Computed values

Formula; Space group; Functional; Remark; Result
LaHfN2(10-14) surface; R-3m, rhombohedral; r²SCAN; -; γ_surf 1.10 J/m2
GaVO4; Cmcm, orthorhombic; HSE06; -; total magnetic moment per atom 0.00 μB per atom
Cr3Ru2HgGe; P4/nmm, tetragonal; r²SCAN; the magnetic order is undecided; total magnetic moment per atom 0.16 μB per atom
Th5Be4Ga2Ge2Si3(0001) surface; P3m1, trigonal; r²SCAN; on the second side of (0001), next to Ga; "dissociative adsorption barrier of gas-phase H2 (r2SCAN) 0.81 eV; E_FS(H2 dissociation, adjacent fragments, r²SCAN) -0.29 eV; E_TS for H2 dissociation in r2SCAN 0.81 eV"